## Ni₅Al(101̄0) surface (space group P6̄2m), 14.9 Å film
HISS results
density of states within about 0.2 eV of the Fermi level: 0.215 states/eV per atom
spin polarisation near the Fermi level: 5.11 %
largest spin moment on one atom: 0.951 μB

## Ru₂Co(112̄0) surface (space group P6̄m2), 7.9 Å film
HSEsol results
density of states within about 0.2 eV of the Fermi level: 0.534 states/eV per atom
spin polarisation near the Fermi level: 1.77 %
largest spin moment on one atom: 2.248 μB

## Sc₄TiIn₅(1 1 0) surface (space group P4/mmm), 4.4 Å film
DFT (LDA) results
density of states within about 0.2 eV of the Fermi level: 1.086 states/eV per atom
spin polarisation near the Fermi level: 8.46 %
largest spin moment on one atom: 1.076 μB

## YbCu₂Si₂(1 0 0) surface (space group I4/mmm), 7.8 Å film
DFT-HSE06 results
density of states within about 0.2 eV of the Fermi level: 0.289 states/eV per atom

## Zr₂AlN(112̄0) surface (space group R3̄m), 9.6 Å film
DFT-HSE06 results
density of states within about 0.2 eV of the Fermi level: 0.356 states/eV per atom

## AuSnSb₂(1 0 0) surface (space group Cmmm), 8.8 Å film
vdW-DF3-opt2 results
remark: doubtful
density of states within about 0.2 eV of the Fermi level: 0.782 states/eV per atom

## Hf2TaMoSi2 (space group Pmc21), (110) surface, 9.7 Å film
r2SCAN+D3(BJ)-ATM+SOC results
density of states within about 0.2 eV of the Fermi level: 0.588 states/eV per atom

## Zr₄TiN₅(1 1 0) surface (space group I4/m), 15.1 Å film
DFT-PBEsol results
density of states within about 0.2 eV of the Fermi level: 0.397 states/eV per atom

## Zr2AlSi2 (space group C2/c), (010) surface, 5.2 Å film
optB88-vdW results
density of states within about 0.2 eV of the Fermi level: 0.586 states/eV per atom

## TaIr2Cu (space group I4/mmm), (100) surface, 5.9 Å film
DFT-PBEsol results
density of states within about 0.2 eV of the Fermi level: 0.779 states/eV per atom

## FrRbO4 (space group C2/m), (010) surface, 6.4 Å film
DFT-r2SCAN results
density of states within about 0.2 eV of the Fermi level: 2.190 states/eV per atom

## AgInSn(1 1 0) surface (space group F4̄3m), 4.7 Å film
DFT-PBEsol results
density of states within about 0.2 eV of the Fermi level: 0.477 states/eV per atom

## Ca₅LaN₄(1 0 0) surface (space group C2/m), 22.7 Å film
DFT-HSE06 results
density of states within about 0.2 eV of the Fermi level: 0.198 states/eV per atom

## ScZr₄Cu(1 1 0) surface (space group P4/mmm), 6.7 Å film
r2SCAN+SOC results
density of states within about 0.2 eV of the Fermi level: 1.531 states/eV per atom

## Mg2TaPt3 (space group P4/mmm)
DFT-HSE06 results
density of states within about 0.2 eV of the Fermi level: 0.330 states/eV per atom

## Ta₂Sn (space group I4/mmm)
DFT-r2SCAN results
density of states within about 0.2 eV of the Fermi level: 0.393 states/eV per atom
mean Fermi velocity: 5.366 10⁵ m/s

## Ni₂CuIn₂(101̄0) surface (space group P3̄m1), 10.7 Å film
DFT-PBEsol results
density of states within about 0.2 eV of the Fermi level: 0.565 states/eV per atom

## V4NiGa (space group Cmmm), (100) surface, 9.8 Å film
DFT-HSE06 results
density of states within about 0.2 eV of the Fermi level: 0.607 states/eV per atom

## MgLaPd₂Al(1 0 0) surface (space group P4/nmm), 8.5 Å film
DFT-r2SCAN results
density of states within about 0.2 eV of the Fermi level: 0.599 states/eV per atom

## ScPt3Al2 (space group P63/mmc), (10-10) surface, 3.7 Å film
r2SCAN+SOC results
density of states within about 0.2 eV of the Fermi level: 0.604 states/eV per atom

## NaCl-type plutonium monobismuthide(1 1 0) surface, 13.4 Å film
PBEsol+SOC results
remark: not the ground state
density of states within about 0.2 eV of the Fermi level: 3.844 states/eV per atom
largest spin moment on one atom: 4.978 μB
largest orbital moment on one atom, in size: 2.957 μB

## LuNiAl₂(0 0 1) surface (space group Cmcm), 13.5 Å film
r2SCAN-L results
density of states within about 0.2 eV of the Fermi level: 0.530 states/eV per atom

## TiV6Mn2 (space group C2/m)
r2SCAN+rVV10 results
density of states within about 0.2 eV of the Fermi level: 0.942 states/eV per atom

## TaRu₂Ge(1 0 0) surface (space group I4/mmm), 4.1 Å film
DFT-PBEsol results
density of states within about 0.2 eV of the Fermi level: 0.851 states/eV per atom